Computed values

amorphous In-Ga-Zn-O (In:Ga:Zn = 3:1:1), O atom (bonded to 2 In and 1 Ga; 3.10 Å from the defect) at interstitial H (charge -1; as a hydroxyl; nearest metals Ga at 2.5 Å, In at 2.7 Å, Ga at 2.7 Å, In at 2.9 Å and Ga at 3.1 Å) | r2SCAN meta-GGA (remark: not checked against measurements; a learned potential made the glass; it may ionize in a larger cell; metals trap two of the electrons, and in HSE06 such forms are almost never as stable as charge +1; includes a lasting rearrangement of the glass; without the cell's charged background, about 0.2 eV higher per unit of positive charge; with the core hole its sign may differ) | initial-state O 1s binding energy relative to the average for oxygen in the defect-free film -0.38 eV | initial-state oxygen 1s core-electron binding energy minus that of the same atom without the defect -0.20 eV